Calculated properties

Formula	Space group	System	Functional	Mean outward shift of the defect site's first shell of neighbours [Å]	Largest shift of a host atom [Å]
ScAl4N5	No. 8	Sc_Al^{×} (site 3 of 4), 50-atom cell	r2SCAN	0.152	0.166
Ca2Zn7Ga	No. 115	Vac_Zn^{×} (site 1 of 5), 30-atom cell	r2SCAN	-0.263	0.297
V2Rh9Al	No. 123	Rh_V^{×}, 48-atom cell	r2SCAN	0.016	0.024
InGa3P2Sb2	No. 115	In_Ga^{×} (next to 4 Sb), 32-atom cell	r2SCAN	0.121	0.124